First-principles data

hexagonal FeInO3 (space group P63/mmc) was studied in the RPA on the spins' coupling (on r2SCAN+U's orbitals), where its RPA ferromagnetic stabilization energy equals -194 meV per magnetic atom and its superexchange interaction via one bridging anion in the random-phase approximation equals -48.5 meV.